Calculated properties

formula & space group & system & functional & result \\
\hline
orthorhombic Ca$_{3}$AlNSb$_{2}$ & Immm, orthorhombic & - & HSE & density of electronic states g(E) within roughly 0.2 eV on either side of the Fermi level 0.082 states/eV per atom \\
monoclinic iridium monosilicide (IrSi) & P2$_{1}$/c, monoclinic & biaxially strained by +2.4% in the (001) plane & r²SCAN & density of electronic states g(E) within roughly 0.2 eV on either side of the Fermi level 0.079 states/eV per atom; energy difference ΔE with respect to the unstrained lattice 18.40 meV per atom; average of the two in-plane principal stresses (tension taken as positive) 8.601 GPa \\
hexagonal SrAg$_{2}$Al$_{3}$ & P6/mmm, hexagonal & - & r²SCAN & density of electronic states g(E) within roughly 0.2 eV on either side of the Fermi level 0.250 states/eV per atom; Hill shear modulus 50.25 GPa; Young's modulus (Voigt–Reuss–Hill average) 123.5 GPa; elastic stiffness constant C$_{11}$ 132.7 GPa; elastic stiffness constant C$_{12}$ 40.71 GPa; elastic stiffness constant C$_{13}$ 44.78 GPa \\
tetragonal BaRuPF & P4/nmm, tetragonal & uniaxial strain ε = +1% along [100] & GGA-PBEsol & density of electronic states g(E) within roughly 0.2 eV on either side of the Fermi level 0.303 states/eV per atom; energy difference ΔE with respect to the unstrained lattice 0.745 meV per atom; axial stress under uniaxial loading (tensile positive) 1.180 GPa \\
NbMoTe4 & R3m & at 1.5 GPa & HSE & density of electronic states g(E) within roughly 0.2 eV on either side of the Fermi level 0.339 states/eV per atom \\
orthorhombic TiCrAs$_{2}$ & Pmc2$_{1}$, orthorhombic & keeping the TiMoAs$_{2}$ lattice & GGA-PBEsol & density of electronic states g(E) within roughly 0.2 eV on either side of the Fermi level 0.663 states/eV per atom \\
rhombohedral GaBiO & R-3m, rhombohedral & - & r²SCAN & density of electronic states g(E) within roughly 0.2 eV on either side of the Fermi level 0.328 states/eV per atom \\
Fe2PtNiN & P4/mmm & - & HSE & density of electronic states g(E) within roughly 0.2 eV on either side of the Fermi level 0.277 states/eV per atom; spin polarisation near the Fermi level -44.17 %; maximum local spin moment 3.168 Bohr magnetons \\